crystal & symmetry & system & functional & electronic density of states near the Fermi level (within about 0.2 eV) [states/eV per atom] \\
\hline
Ni5SbTe2 & No. 139 & at 8 GPa & LDA (VWN) & 0.684 \\